trigonal GaNb3N6 [#164] by r2SCAN -> calculated least direct gap 0.64 eV